Simulation summary

trigonal Nd4N2Cl3 (P-3m1, #164)
functional: r2SCAN
energy separation from the first inflection point to the first maximum: 0.7 eV

hexagonal Pr2NCl (P63/mmc, #194)
functional: r2SCAN
energy separation from the first inflection point to the first maximum: 0.5 eV

triclinic CuTaO3F (P-1, #2), element: O, hole: whole
functional: r2SCAN
energy separation from the first inflection point to the first maximum: -1.4 eV

monoclinic CaCr(PO4)2 (C2/m, #12)
functional: r2SCAN
energy separation from the first inflection point to the first maximum: 6.2 eV